formula; symmetry; system; method; remark; result
rhombohedral Ag2Cu4Ni; #160; P = 10 GPa; PBEsol; -; "mean density of states in a window of roughly ±0.2 eV centred on E_F 0.426 states/eV per atom; maximum spin magnetic moment on a single atom 0.000 Bohr magnetons"
rhombohedral AsGaO3; #160; -; PBEsol; without LO-TO splitting; highest-frequency Γ mode without LO–TO splitting 747 cm^-1